Calculated properties

Crystal	System	Method	Remark	Result
regular Si-O bond near the interface of HfO2/nitrided SiO2 on Si(001)	1.4 Å into the amorphous SiO2 from interface 2, the first interface of SiO2 with HfO2, total charge 0, reaction: Si-O + H2 → Si-H + H-O	r2SCAN+rVV10	one path at one site in one model; an end point may not be fully relaxed; the path dips below its start; the reactants have a lower arrangement; not checked against measurements	energy change from the isolated neutral site and gaseous H2 to the initial state 0.05 eV
an O vacancy near the interface of amorphous SiO2 on monolayer MoS2	8.0 Å into the amorphous SiO2 from interface 1, total charge 0, reaction: Si-Si + H2 → Si-H + H-Si	HSE06+D3(BJ)	one path at one site in one model; may include a change elsewhere in the stack; not checked against measurements	energy change from the isolated neutral site and gaseous H2 to the initial state 0.12 eV; ETS relative to neutral site + H2(g) 2.25 eV; energy change from the isolated neutral site and gaseous H2 to the final state -0.86 eV
O vacancy near the interface of amorphous SiO2 on rutile SnO2(101)	1.9 Å into the rutile SnO2 from interface 1, total charge 0, reaction: the O vacancy + H2 → 2 H on its cations	r2SCAN meta-GGA	one path at one site in one model; the H2 is bound to the site; not checked against measurements	energy change from the isolated neutral site and gaseous H2 to the initial state 1.34 eV; ETS relative to neutral site + H2(g) 1.46 eV; energy change from the isolated neutral site and gaseous H2 to the final state -0.02 eV
vacant O site near the interface of orthorhombic-phase HfO2(100) on amorphous SiO2	0.3 Å into the orthorhombic HfO2 from interface 1, total charge 0, reaction: the O vacancy + H2 → 2 H on its cations	HISS	one path at one site in one model; the bonds that change differ from those named; not checked against measurements	energy change from the isolated neutral site and gaseous H2 to the initial state 0.17 eV; ETS relative to neutral site + H2(g) 1.64 eV; energy change from the isolated neutral site and gaseous H2 to the final state -0.41 eV